{"compound": "beta-Si3N4 (0001) with 6.0 OH and 6.0 NH groups per nm²", "system": "reaction O-H* + Ru(acac)3 → O-Ru(acac)2* + Hacac (Ru(acac)3 = tris(acetylacetonato)ruthenium), 1.50 nm² slab cell, gas phase at 10 Pa", "method": "transition-state theory on optB88-vdW//r²SCAN+rVV10", "remark": "r2SCAN+rVV10 missed its lab check on sticking probabilities; a lower, reacted state exists; the saddle covers only part of the step; the slab has a lower form", "log10 of the net rate per site in s⁻¹, ignoring competing reactions (150 °C)": -2.9, "log10 of the net rate per site in s⁻¹, ignoring competing reactions (250 °C)": -3.1, "log10 of the net rate per site in s⁻¹, ignoring competing reactions (350 °C)": -3.3, "log10 of the net rate per site in s⁻¹, ignoring competing reactions (450 °C)": -3.4}
{"compound": "methylated amorphous SiO2 with 2.8 Si-CH3/nm² and 1.4 OH/nm² (model of SiOCH)", "system": "reaction Ru(tmm)(CO)3 → Ru(tmm)(CO)2* + CO (Ru(tmm)(CO)3 = tricarbonyl(trimethylenemethane)ruthenium) at a full inhibitor layer of pivalic acid (bound by tBuCOOH + OH* → C5H9O2* + H2O; 0.7 per nm²), 1.45 nm² slab cell, gas phase at 10 Pa", "method": "transition-state theory on r²SCAN+rVV10", "remark": "not checked against measurements; a spectator ligand has slipped on or left its metal; from a constrained structure, not a true saddle; one patch of a glass that a learned potential made; the constraint may raise the top; the slab may have a lower form; the true top may be higher; with estimated vibrations", "log10 of the net rate per site in s⁻¹, ignoring competing reactions (150 °C)": -22.8, "log10 of the net rate per site in s⁻¹, ignoring competing reactions (250 °C)": -18.6, "log10 of the net rate per site in s⁻¹, ignoring competing reactions (350 °C)": -15.7}
{"compound": "Ru (0001), bare", "system": "reaction MoCl5 → MoCl4* + Cl* at a full inhibitor layer of 3-hexyne (bound by hexyne → C6H9* + ½ H2; 3.2 per nm²), 1.57 nm² slab cell, gas phase at 10 Pa", "method": "transition-state theory on optB88-vdW//r²SCAN+rVV10", "remark": "not checked against measurements; a product has no bond to the surface, and might desorb; an unconfirmed saddle; each molecule is taken to wait as the bound ion; the adsorbed precursor is ionized, so this holds only at about one per cell; the product can fall back, so it assumes a further step that takes 1 s; with estimated vibrations", "log10 of the net rate per site in s⁻¹, ignoring competing reactions (250 °C)": -0.7, "log10 of the net rate per site in s⁻¹, ignoring competing reactions (400 °C)": -3.1, "log10 of the net rate per site in s⁻¹, ignoring competing reactions (550 °C)": -5.1}
{"compound": "amorphous Al2O3 with 7.2 OH per nm²", "system": "reaction O-H* + Hf(NMe2)4 → O-Hf(NMe2)3* + HNMe2 (Hf(NMe2)4 = tetrakis(dimethylamido)hafnium) at a full inhibitor layer of butylphosphonic acid (bound by BuPO3H2 + OH* → PC4H10O3* + H2O; 5.4 per nm²), less one molecule per cell,, 1.11 nm² cell, gas at 10 Pa", "method": "transition-state theory on r²SCAN+rVV10", "remark": "not checked against measurements; from a constrained structure, not a true saddle; one patch of a glass that a learned potential made; the final products' energy is unknown; the reference layer relaxed to a lower form; the slab has a lower form; with estimated vibrations", "log10 of the net rate per site in s⁻¹, ignoring competing reactions (150 °C)": -62.3, "log10 of the net rate per site in s⁻¹, ignoring competing reactions (250 °C)": -51.5, "log10 of the net rate per site in s⁻¹, ignoring competing reactions (350 °C)": -44.0}